Calculated properties

* cubic Ni4Al3In (space group Im-3m, No. 229): LAK average DOS within approximately ±0.4 eV of the Fermi level 0.471 states/eV per atom
* trigonal In2AlPSb2 (space group P3m1, No. 156), neutral In vacancy (next to 1 P and 3 Sb), 24-atom simulation cell: PBEsol average DOS within approximately ±0.4 eV of the Fermi level 0.304 states/eV per atom
* A15 V3Au, Cd dopant on an Au site, on 1 of 8 sublattice sites: PBEsol average DOS within approximately ±0.4 eV of the Fermi level 1.379 states/eV per atom, degree of spin polarisation around EF 0.56 %, largest local magnetic moment (spin contribution) 0.030 μB
* TaTiO4 (space group Cmmm): PBE average DOS within approximately ±0.4 eV of the Fermi level 0.482 states/eV per atom, degree of spin polarisation around EF 49.19 %, largest local magnetic moment (spin contribution) 0.507 μB
* cubic Mg3Sb2P4 (space group P-43m, No. 215), neutral Mg vacancy, 36-atom simulation cell: r2SCAN average DOS within approximately ±0.4 eV of the Fermi level 0.270 states/eV per atom
* rhombohedral indium (space group R-3m, No. 166): PBE average DOS within approximately ±0.4 eV of the Fermi level 0.465 states/eV per atom
* orthorhombic HfTiV2O8 (space group Cmm2, No. 35), neutral vanadium vacancy (site 1 of 2), 24-atom simulation cell: PBEsol average DOS within approximately ±0.4 eV of the Fermi level 0.344 states/eV per atom, total magnetic moment per cell 0.018 μB
* tetragonal LaAuAl3 (space group I4mm, No. 107), Pt dopant on an Au site, on 1 of 5 sublattice sites: revPBE average DOS within approximately ±0.4 eV of the Fermi level 0.320 states/eV per atom